Computed values

GaAl5As4Sb2 (space group P3m1), Zn substituting for Al (site 2 of 5), 1 in 20 by HSE (remark: doubtful) -> computed max. energy gap near E$_{F}$ 1.005 eV, cell spin magnetic moment 0.000 μB, largest on-site spin moment 0.000 μB